Simulation summary

Formula & Symmetry & System & Method & Remark & Substitution energy [eV] \\
\hline
MoVSb$_{4}$ & Cm & Re$_{\mathrm{Mo}}$, 1 out of 6 & PBEsol & - & 0.98 \\
AlW$_{5}$Ta$_{6}$ & C2/m & Cr$_{\mathrm{W}}$ (site 3 of 3), 1 out of 10 & MS0 & doubtful: it includes the strain energy of another functional's geometry & 0.38 \\
fergusonite gadolinium orthotantalate & C2/c & S$_{\mathrm{O}}$ (4-fold site), 1 out of 16 & PBEsol & - & 4.12 \\
BaB$_{2}$PbO$_{6}$ & R-3 & F$_{\mathrm{O}}$, 1 out of 24 & SevenNet-l3i5+D3(BJ) (machine-learned potential) & - & -1.34 \\
La$_{4}$Sr & I4/mmm & Eu$_{\mathrm{Sr}}$, 1 out of 5 & r2SCAN & doubtful: the cells may be in different spin or electronic states, so their differences needn't come from the stated change & -0.91 \\
rock-salt tin(II) selenide & Fm-3m & Li$_{\mathrm{Sn}}$, 1 out of 16 & r2SCAN & doubtful & -1.73 \\
PtZr$_{2}$S$_{6}$ & P-3m1 & Bi$_{\mathrm{Pt}}$, 1 out of 4 & r2SCAN & doubtful: it includes the strain energy of another functional's geometry & 1.30 \\
TiHf$_{2}$GeO$_{8}$ & Pmmm & In$_{\mathrm{Ti}}$, 1 out of 4 & PET-OMat-S (machine-learned potential) & - & 5.81 \\